{"compound": "Pd6PtGe4", "space_group": "P3m1", "system": "on the lattice of Ni6PtGe4", "method": "PBEsol", "average nearest-neighbour interatomic distance [angstrom]": 2.417, "Pd-site bond distance averaged over the first neighbor shell [angstrom]": 2.617}
{"compound": "Pd6AuAg", "space_group": "P4/mmm", "system": "on the lattice of Pd6AuCu", "method": "r2SCAN", "average nearest-neighbour interatomic distance [angstrom]": 2.753, "average Ag-site bond length (12 nearest neighbors) [angstrom]": 2.754}
{"compound": "SnHg3S4", "space_group": "P-43m", "system": "+2% biaxial strain in the (001) plane, other dimensions held", "method": "HSE06", "average nearest-neighbour interatomic distance [angstrom]": 2.639, "shortest Sn nearest-neighbour distance [angstrom]": 2.789, "longest Sn bond length in the first coordination shell [angstrom]": 2.789}
{"compound": "HgInGa4S8", "space_group": "P-42m", "system": "on the lattice of HgInGa4Se8", "method": "r2SCAN", "average nearest-neighbour interatomic distance [angstrom]": 2.401, "average S-site bond length (3 nearest neighbors) [angstrom]": 2.457}
{"compound": "Co6GaAl5", "space_group": "Cmmm", "system": "+1% biaxial strain in the (001) plane, other dimensions held", "method": "r2SCAN", "average nearest-neighbour interatomic distance [angstrom]": 2.459, "shortest Co nearest-neighbour distance [angstrom]": 2.454, "longest Co bond length in the first coordination shell [angstrom]": 2.475}
{"compound": "ThCr2Si2-type SmCo2P2", "system": "+1.6% uniaxial strain along [001], other dimensions held", "method": "PBEsol", "average nearest-neighbour interatomic distance [angstrom]": 2.372, "shortest Sm nearest-neighbour distance [angstrom]": 2.988, "longest Sm bond length in the first coordination shell [angstrom]": 3.097}
{"compound": "GeSn4S7Se3", "space_group": "P3m1", "system": "on the lattice of ZrSn4S7Se3", "method": "r2SCAN+rVV10", "average nearest-neighbour interatomic distance [angstrom]": 2.591, "average Ge-site bond length (6 nearest neighbors) [angstrom]": 2.552}
{"compound": "WV2S2Se4", "space_group": "P3m1", "system": "+3% shear strain between [11-20] and [1-100]", "method": "r2SCAN+D3(BJ)", "average nearest-neighbour interatomic distance [angstrom]": 2.445, "shortest W nearest-neighbour distance [angstrom]": 2.413, "longest W bond length in the first coordination shell [angstrom]": 2.441}
{"compound": "AuIn2", "space_group": "Pnma", "system": "-3% biaxial strain in the (001) plane, other dimensions held", "method": "r2SCAN", "average nearest-neighbour interatomic distance [angstrom]": 2.786, "shortest Au nearest-neighbour distance [angstrom]": 2.713, "longest Au bond length in the first coordination shell [angstrom]": 3.076}
{"compound": "WMo2S2Te4", "space_group": "P3m1", "system": "+2% uniaxial strain along [11-20], other dimensions held", "method": "r2SCAN+D3(BJ)", "average nearest-neighbour interatomic distance [angstrom]": 2.616, "shortest W nearest-neighbour distance [angstrom]": 2.460, "longest W bond length in the first coordination shell [angstrom]": 2.480}
{"compound": "HgIrLi2", "space_group": "I4/mmm", "method": "r2SCAN", "remark": "doubtful", "average nearest-neighbour interatomic distance [angstrom]": 2.726, "unit-cell parameter c [angstrom]": 7.544}
{"compound": "Hf3Si", "space_group": "Pmmn", "system": "on the lattice of Ti3Si", "method": "r2SCAN", "average nearest-neighbour interatomic distance [angstrom]": 2.688, "average Hf-site bond length (12 nearest neighbors) [angstrom]": 2.812}
{"compound": "Y2CoWO6", "space_group": "R-3", "system": "on the lattice of Y2CoCrO6", "method": "PBEsol", "average nearest-neighbour interatomic distance [angstrom]": 1.977, "average W-site bond length (6 nearest neighbors) [angstrom]": 1.942}
{"compound": "ordered Hg0.5Mg0.5Se", "space_group": "R3m", "system": "on the lattice of HgMgS2", "method": "r2SCAN", "average nearest-neighbour interatomic distance [angstrom]": 2.485, "average Se-site bond length (4 nearest neighbors) [angstrom]": 2.512}
{"compound": "ordered InAs0.375Sb0.625", "space_group": "C222", "system": "on the lattice of In8P3Sb5", "method": "r2SCAN", "average nearest-neighbour interatomic distance [angstrom]": 2.887, "average As-site bond length (4 nearest neighbors) [angstrom]": 2.806}
{"compound": "YLuBi2", "space_group": "P4/mmm", "system": "on the lattice of YUBi2", "method": "PBEsol", "average nearest-neighbour interatomic distance [angstrom]": 3.112, "average Lu-site bond length (6 nearest neighbors) [angstrom]": 3.119}